First-principles data

crystal & space group & theory & elastic shear modulus [GPa] & elastic modulus [GPa] & experiment \\
\hline
Bi2O3 & P2/c, monoclinic & r²SCAN+D4 & 22 & 58 & Bi2O3 (β (tetragonal)): Young's modulus = 90 GPa (490 nm film on fused quartz, (021) oriented, nanoindentation) \\
PtSbI & P2_1/m, monoclinic & r²SCAN+rVV10 & 17 & 41 & - \\
TbSnGe & Cmcm, orthorhombic & r2SCAN & 46 & 114 & - \\
HfSn2S6 & P-31m, trigonal & r²SCAN+rVV10 & 20 & 51 & - \\